Calculations on Cl-covered RuAl(110) at a coverage of 16.0 Cl atoms/nm², starting from the clean surface (surface unit cell of 1.00 nm²) with r2SCAN+rVV10 (remark: a rebuilt layer, which a real surface needn't reach; from a provisional projection; r2SCAN+rVV10's magnetism here may be an artefact) yield an ICOHP_avg,after of retained Al–Ru back bonds for surface Al coordinated by 1 added Cl of -1.85 eV.